Simulation summary

Task: estimate the DFT-PBEsol result for ZnBa2F6 in I4/mmm (-1% (110) biaxial strain) (remark: doubtful).
Answer: hole effective mass mh* harmonically averaged over directions 4.379 m_0

Q: What does HLE17 give for TaLuN2O in P4mm (under 10 GPa pressure)?
A: The hole effective mass mh* harmonically averaged over directions is 0.493 m_0.

Q: What does DFT (LDA) give for GaAgS2 in I-42d (at the lattice parameters of AgGaSe2)?
A: The hole effective mass mh* harmonically averaged over directions is 0.199 m_0.

Q: What does rVV10 give for AsCl5 in P21/c (remark: doubtful)?
A: The hole effective mass mh* harmonically averaged over directions is 3.096 m_0.

Task: estimate the EV93 result for ZnPb3STe3 in R3m.
Answer: hole effective mass mh* harmonically averaged over directions 0.767 m_0 and median optical transition energy E_med 3.962 eV

Q: What does DFT-r2SCAN give for chalcopyrite MgSiP2 in I-42d (+1% strain applied along the [100] axis)?
A: The hole effective mass mh* harmonically averaged over directions is 0.367 m_0, the median optical transition energy E_med is 5.002 eV, the elastic strain energy is 0.525 meV per atom and the uniaxial stress σ (positive in tension) is 0.821 GPa.

Task: estimate the rVV10 result for C24H20ClNO2S2 in P-1 (remark: doubtful).
Answer: hole effective mass mh* harmonically averaged over directions 7.768 m_0

Q: What does DFT-PBEsol give for HfMnO4 in P21/c?
A: The hole effective mass mh* harmonically averaged over directions is 2.313 m_0 and the highest spin magnetic moment among all atomic sites is 2.620 μB.

Task: estimate the WC result for Rb2PdHg2Cl8 in C2/m (remark: doubtful).
Answer: hole effective mass mh* harmonically averaged over directions 4.859 m_0

Q: What does HSE06+D3 give for C5FeO5 in C2/c (under 0.5 GPa pressure) (remark: doubtful)?
A: The hole effective mass mh* harmonically averaged over directions is 6.254 m_0.

Q: What does DFT-r2SCAN give for Ga2SeTe2 in Imm2 (+2.25% strain applied along the [100] axis) (remark: doubtful)?
A: The hole effective mass mh* harmonically averaged over directions is 0.423 m_0.

Q: What does DFT-r2SCAN give for ordered Cs3OCl0.5Br0.5 in Cmmm?
A: The hole effective mass mh* harmonically averaged over directions is 1.230 m_0.

Task: estimate the TPSS result for ordered Ba0.5Sr0.5WO4 in I-4.
Answer: hole effective mass mh* harmonically averaged over directions 2.801 m_0

Task: estimate the HSE06+D3 result for C3H9ClSn in P21/m (under 2 GPa pressure) (remark: doubtful).
Answer: hole effective mass mh* harmonically averaged over directions 2.352 m_0

Task: estimate the MS-B86bl result for Li2SiTe3 in Imm2.
Answer: hole effective mass mh* harmonically averaged over directions 0.751 m_0

Task: estimate the r2SCAN+D3(BJ) result for AgS2TaO7 in Cmcm (-0.8% biaxial strain in the (100) plane).
Answer: hole effective mass mh* harmonically averaged over directions 3.488 m_0

Task: estimate the DFT-PBEsol result for Mo2InCsO8 in P-3m1 (remark: doubtful).
Answer: hole effective mass mh* harmonically averaged over directions 3.353 m_0

Task: estimate the SCAN+rVV10 result for In3ScC3 in P63/mmc.
Answer: hole effective mass mh* harmonically averaged over directions 0.187 m_0

Q: What does rVV10 give for C9H11ClN2O in P-1 (at 1 GPa) (remark: doubtful)?
A: The hole effective mass mh* harmonically averaged over directions is 1.673 m_0.

Task: estimate the DFT-r2SCAN result for SeO2 in Fdd2.
Answer: hole effective mass mh* harmonically averaged over directions 1.754 m_0

Q: What does DFT-PBEsol give for TlBa2O3F in P4/nmm (at the lattice parameters of Ba2InO3F)?
A: The hole effective mass mh* harmonically averaged over directions is 0.842 m_0.

Task: estimate the GFN1-xTB (tight binding) result for AlB4N5 in I-4m2 (-0.5% (100) biaxial strain) (remark: doubtful).
Answer: hole effective mass mh* harmonically averaged over directions 2.001 m_0

Task: estimate the r2SCAN+D3(BJ)-ATM result for C3H8ClNO4 in P21/c (under 4 GPa pressure) (remark: doubtful).
Answer: hole effective mass mh* harmonically averaged over directions 3.511 m_0

Task: estimate the r2SCAN+D3(BJ) result for PdCaCl6 in R-3m.
Answer: hole effective mass mh* harmonically averaged over directions 2.580 m_0

Task: estimate the DFT-PBEsol result for K2Ga2IBr5 in P1.
Answer: hole effective mass mh* harmonically averaged over directions 0.823 m_0, polycrystalline shear modulus in the Voigt-Reuss-Hill approximation 5.12 GPa, VRH Young's modulus 13.59 GPa, Hill-averaged Poisson ratio 0.326 and polycrystalline longitudinal elastic wave velocity vl 2.295 km s⁻¹

Q: What does DFT-PBEsol give for ULi6O6 in R-3m (+1% (0001) biaxial strain) (remark: doubtful)?
A: The hole effective mass mh* harmonically averaged over directions is 2.499 m_0.

Q: What does r2SCAN+rVV10 give for C26H18N4Ni in Cmc21 (at 4.5 GPa)?
A: The hole effective mass mh* harmonically averaged over directions is 1.833 m_0.

Q: What does DFT-r2SCAN give for In2Ba3O5Se in P4/mmm?
A: The hole effective mass mh* harmonically averaged over directions is 0.910 m_0, the polycrystalline shear modulus in the Voigt-Reuss-Hill approximation is 38.00 GPa, the VRH Young's modulus is 98.60 GPa, the single-crystal elastic constant C11 is 156.0 GPa and the single-crystal elastic constant C12 is 91.69 GPa.

Task: estimate the rVV10 result for C6H3Cl3 in C2/c (-1.6% (001) biaxial strain).
Answer: hole effective mass mh* harmonically averaged over directions 1.769 m_0, elastic strain energy 0.619 meV per atom and average in-plane stress (tensile positive) -0.455 GPa

Q: What does DFT-r2SCAN give for Zn3Hg3Se4Te2 in Cm (remark: doubtful: the gap is so narrow that the bands may be inverted)?
A: The hole effective mass mh* harmonically averaged over directions is 0.106 m_0.

Task: estimate the r2SCAN+rVV10 result for BiSeI in P21/m.
Answer: hole effective mass mh* harmonically averaged over directions 2.784 m_0

Q: What does DFT-r2SCAN give for ordered Al1.5Ga0.5Se3 in Cm?
A: The hole effective mass mh* harmonically averaged over directions is 0.570 m_0.